First-principles data

| Compound | System | Functional | Remark | Result |
|---|---|---|---|---|
| (101)-oriented α-cristobalite SiO$_2$ with 4.9 single surface silanol groups per square nanometer | etch step (*CH2)SiF3 + HF(g) → *CH3 + SiF4(g) (HF breaking the last Si-C back bond), simulation cell of 1.63 nm² | HSE06-D3(BJ)//r²SCAN+rVV10 with a CCSD(T) cluster correction | not checked against measurements | initial-state adsorption energy E$_{ad}$ (negative for binding) -0.57 eV; E(separated products) − E(separated reactants) -1.08 eV; relative energy of the adsorbed product state (separated reactants = 0) -1.28 eV; desorption energy E$_{des}$ of the volatile product 0.20 eV |
| Si(100) 2×1 with both atoms of every dimer bearing one Cl | etch step (*Ge)(*Si)(*SiCl)SiCl + Cl(g) → (*Ge)(*SiCl)SiCl2 + *Si• (Cl• breaking the Si-Si back bond; Ge in place of one of the site's Si neighbours), surface area of 1.18 nm² per cell | rev-vdW-DF2//r²SCAN+rVV10 | not checked against measurements; without the halogen atom's spin-orbit coupling | binding energy of the reactant on the surface before reaction (negative if bound) -0.41 eV; energy of the product relative to the separated reactants -1.47 eV |
| slab of Ge(111) whose top-layer atoms are each capped with one H | etch step (*Ge)3GeH + NF2(g) → (*Ge)3Ge• + NHF2(g) (NF2• taking H), simulation cell of 1.25 nm² | r²SCAN+rVV10 | not checked against measurements | initial-state adsorption energy E$_{ad}$ (negative for binding) -0.12 eV; E(separated products) − E(separated reactants) -0.07 eV; relative energy of the adsorbed product state (separated reactants = 0) -0.32 eV; desorption energy E$_{des}$ of the volatile product 0.25 eV |
| bare monoclinic ZrO$_2$(001) slab | etch step *ZrBr2 + HBr(g) → *ZrBr2-Br + H (on 1 O), where Br is shared with Zr (HBr splitting its H-Br bond; once the site has reacted with 2 HBr), simulation cell of 1.07 nm² | HSE06-D3(BJ)//r²SCAN+rVV10 | not checked against measurements; the surface is metastable, as it has a lower form | initial-state adsorption energy E$_{ad}$ (negative for binding) -0.54 eV |
| clean AlSb(110) | reaction PH2C(CH3)3(g) → PHC(CH3)3* + H* (dissociative adsorption; PHC(CH3)3 goes to the Al atom and H to the Sb atom) at two bonded surface atoms (bare Al and bare Sb), 1.61 nm² cell | HSE06-D3(BJ)//r²SCAN+rVV10 | not checked against measurements | pre-reaction adsorption energy, negative when bound -1.61 eV; E(product) − E(separated reactants) -0.63 eV |
| bare Co(0001) | reaction O2 → O* + O* (dissociative adsorption), 0.84 nm² cell | r²SCAN+rVV10 | not checked against measurements | pre-reaction adsorption energy, negative when bound -1.97 eV; E(product) − E(separated reactants) -5.40 eV |
| α-Al$_2$O$_3$(0001) bearing 15.3 bridging OH per nm² (hydroxylated) | reaction O-Al(iBu)2* + H2O → O-Al(iBu)(OH)* + isobutane (co-reactant's ligand exchange; following O-H* + Al(iBu)3 → O-Al(iBu)2* + isobutane; the grafted Al is bonded to one O and one OH of the surface), in-plane supercell area of 1.37 nm² | r²SCAN+rVV10 | not checked against measurements | reactant E$_{ad}$ (negative for exothermic adsorption) -0.75 eV; E(separated products) − E(separated reactants) -1.77 eV; relative energy of the adsorbed product state before desorption (separated reactants = 0) -2.21 eV; E$_{des}$ of the gas-phase product 0.45 eV |
| H-covered 4H-SiC(0001) with one adatom bound to each topmost Si | etch step (*C)3Si• + SF4(g) → (*C)3SiF + SF3(g) (the dangling bond taking F from SF4), simulation cell of 0.98 nm² | HSE06-D3(BJ)//r²SCAN+rVV10 with a CCSD(T) cluster correction | not checked against measurements; on the hexagonally stacked one of this polytype's two terraces | initial-state adsorption energy E$_{ad}$ (negative for binding) -0.18 eV; relative energy of the adsorbed product state (separated reactants = 0) -2.89 eV |
| wurtzite ZnO(0001) with a bridging hydroxyl coverage of 5.6 OH/nm² | reaction O-H* + InMe2(dmp) → O-InMe(dmp)* + CH4 (first ligand exchange; dmp = 3-dimethylaminopropyl), A = 1.08 nm² per surface cell | RPBE//r²SCAN+rVV10 | not checked against measurements; the polar slab has an unscreened field | pre-reaction adsorption energy, negative when bound 0.28 eV; energy of reaction between isolated reactants and isolated products -0.70 eV; energy change from the separated reactants to the separated products, at the energetically preferred site found -0.77 eV; energy change from separated reactants to products still adsorbed on the surface -0.31 eV; desorption energy of the gas-phase product -0.39 eV |
| β-Si3N4(0001) with 6.0 NH2 and 6.0 NH per nm² | etch step (*N)2(*NH)Si(CH3) + HCl(g) → (*N)2(*NH)SiCl + CH4(g) (HCl replacing CH3), 1.50 nm² cell | r²SCAN+rVV10 | not checked against measurements; a proton is already shared or passed in the adsorbed state | initial-state adsorption energy E$_{ad}$ (negative for binding) -1.06 eV |
| β-ZrF4(-111) | ligand transfer F* + AlCl(CH3)2 → CH3* + AlFCl(CH3), which hands CH3 to a top Zr atom (originally bonded to 6 F), 1.80 nm² cell | RPBE//r²SCAN+rVV10 | not checked against measurements | binding energy of the reactant on the surface before reaction (negative if bound) -0.23 eV; E$_{rxn}$, isolated reactants to isolated products 0.63 eV; reaction energy with products still adsorbed, relative to the separated reactants 0.20 eV; desorption energy of the volatile product 0.44 eV |
| bare GaN(10-10) | reaction SiH3(NiPr2) → SiH3* + NiPr2* (dissociative adsorption), 0.99 nm² cell | r²SCAN+rVV10 | not checked against measurements | reactant E$_{ad}$ (negative for exothermic adsorption) -1.43 eV |